At the r2SCAN+rVV10 level, a C atom (bonded to 3 H and N; one of 3 alike) of intact adsorbed NMe3 on Ru(0001), with a quarter layer of O in hcp hollows (2×2) (coverage 0.99 per nm²) shows a shortest bond length C-H of 1.09 Å, a longest bond length C-H of 1.10 Å, a bond length C-N of 1.48 Å and a height above the adsorbate-free surface's top heavy atom of 1.9 Å. At the binary-encounter-Bethe (BEB) theory on Hartree-Fock orbitals with an ωB97M-V threshold level, gaseous W(CO)2(NH3) (name: amminedicarbonyltungsten) (remark: not checked against measurements; Hartree-Fock's electronic state may differ from DFT's) shows a peak total electron-impact ionization cross section of 15.3 Å² and an electron energy at the peak of the ionization cross section of 75 eV.